Calculated properties

CHf2Ir6 [No. 225] by GGA-PBEsol -> lowest optical phonon at the zone centre (negative if imaginary) 98.31 cm⁻¹, electron-phonon coupling constant λ 0.256, electrons' mean free path at 300 K 7.942 nm
Cu4Ni [No. 87] by HSE -> lowest optical phonon at the zone centre (negative if imaginary) 154.6 cm⁻¹